With GGA-PBEsol, we obtain for O_S (site 1 of 2) in Rh2S3 (Pbcn, #60) (1/24 substitution) a calculated gap between filled and empty levels of 0.144 eV. With SCAN+rVV10, we obtain for neutral B_As in AlB2PAs2 (Imm2, #44) (periodic cell with 30 atoms) a calculated widest gap near the Fermi level of 0.764 eV and a calculated gap between filled and empty levels of 0.000 eV. Calculations on Cs4Al4AsTe7 (P1, #1) (middle one of the dopant pairs) with HSE06 hybrid DFT yield a lattice constant a of 10.60 Å, a lattice constant b of 10.59 Å, a lattice constant c of 14.02 Å and a shortest distance between the two As atoms of 5.689 Å. With AM05, we obtain for W2Mo7Pt3 (Pm, #6) a density of states within about 0.4 eV of the Fermi level of 0.840 states/eV per atom. With GGA-PBEsol, we obtain for the (010) surface of Ca5As4P4 (C2/m) (12.1 Å film) a calculated smallest direct gap of 1.156 eV. Calculations on Ge substituting for Al in La2Ir4AlSn3 (P-4m2) (1 in 4) with r2SCAN meta-GGA yield a density of states within about 0.4 eV of the Fermi level of 0.569 states/eV per atom. Calculations on a (11-20)-oriented CuZnAs surface (P6_3mc, #186) (8.2 Å thick film) with SCAN+rVV10 yield an electron affinity of 4.28 eV. Calculations on a slab model of the (001) surface of Ni8Ga2Sb (film thickness ~11 Å, plane indexed on the ordered lattice, Pt replacing the outermost Ni atoms) with PBEsol+DMFT yield a largest lasting moment of a d shell in the paramagnet of 0.208 μB, a largest instantaneous moment of a d shell of 0.999 μB and a mass enhancement of the quasiparticles of 1.537. Calculations on the (11-20) surface of CaZrP2 (R3m) (3.8 Å film) with HSE06 hybrid DFT yield an electron affinity of 3.49 eV. Calculations on MgMn2P2O8F2 (P1) with DFT-LDA yield a largest spin moment on one atom of 3.601 μB. With r2SCAN meta-GGA, we obtain for BaSr2Au3In9 (Fmm2, #42) a calculated band gap of 0.00 eV. With r²SCAN+D3(BJ), we obtain for Ti17AlS18 (R3m, #160) a density of states within about 0.4 eV of the Fermi level of 0.313 states/eV per atom. Calculations on Co2Pt6Ni (Fmmm, #69) with EAM (force field) yield a bulk modulus of 249 GPa. Calculations on BaIrGe3 (I4mm, #107) with GGA-PBEsol yield a density of states within about 0.4 eV of the Fermi level of 0.389 states/eV per atom. Calculations on a (110)-oriented ordered Mg0.5Zn0.5S surface (I-42d, #122) (9.8 Å thick film) with r²SCAN+D4 yield a calculated band gap of 3.49 eV. Calculations on neutral Vac_Mo in Ti2Mo2C3 (R-3m, #166) (periodic cell with 28 atoms) with r2SCAN meta-GGA yield a density of states within about 0.4 eV of the Fermi level of 0.362 states/eV per atom.